According to HSE, a Si vacancy with added 3 H near the interface of SiO2 on the polar faces of 4H-SiC (0.7 Å into the 4H-SiC from interface 1, the Si face, (0001), of 4H-SiC against SiO2) (remark: one site in one model; one charge is only metastable; this method missed its lab check) has a thermodynamic charge-state transition energy (+1/0) measured from the valence band top of 4H-SiC of -0.05 eV.
At the r2SCAN ΔSCF on r2SCAN+rVV10 geometries level, a surface O atom (bonded to H and Ga, and to Zr of the adsorbate; donating an H bond to O; 1.4 Å below the adsorbate-free surface's top heavy atom) beside the adsorbed product of the step O-Zr(NMe2)3* + H2O → O-Zr(NMe2)2(OH)* + HNMe2 (earlier: Zr(NMe2)4 binds at O-H and loses NMe2 as HNMe2) on amorphous InGaZnO4 with 6.9 OH per nm² (coverage 0.86 per nm²) (remark: its lab check passed, but had no case like this; one small patch, and a learned potential made the glass; the surface is metastable, as it has a lower form; the product may have lower forms) shows an E_B(O 1s) (adsorbate-free surface E_vac = 0, calibrated to one experimental line) of 535.94 eV, a ΔBE(O 1s) vs. the substrate peak of 1.39 eV, an O 1s CLS in the initial-state approximation, relative to the substrate peak of 0.37 eV and an O 1s core-level shift from the substrate line (final-state part only) of 1.02 eV.
At the r2SCAN on HSE06 geometries level, palladium replacing silicon (Pd_Si) in zinc blende Si0.5Ge0.5 (an ordered alloy, charge -1, spin 1/2, about C1 symmetry, nucleus: Ge with 3 Si at 2.36 to 2.40 Å and 1 Pd at 2.39 Å, 2.39 Å from the atom with the most spin) (remark: not the lowest state that a search found; the ground state is unsure; sensitive to the k-mesh) shows a ∫(ρ↑ − ρ↓) dV over the atom's Voronoi cell of 0.090 electrons.
At the HSE level, As replacing Ga near the interface between an Al2O3 overlayer and cation-terminated In0.5Ga0.5As(001) (0.6 Å into the In0.5Ga0.5As from interface 1, the upper cation-terminated (001) face of In0.5Ga0.5As against Al2O3, at a site bonded to 2 As + 2 O) (remark: one site in one model; a metastable level; not converged with the cell's size; this method missed its lab check; includes rebonding) shows an ε_vert(+2→+1) − E_VBM(In0.5Ga0.5As) of 1.11 eV, a Franck-Condon shift in the final state of the +2 → +1 charge transition of 0.60 eV, an ε_vert(+1→+2) − E_VBM(In0.5Ga0.5As) of -0.10 eV, a Franck-Condon shift in the final state of the +1 → +2 charge transition of 0.62 eV and a mass-weighted distortion ΔQ (+2/+1) of 6.2 amu^½ Å.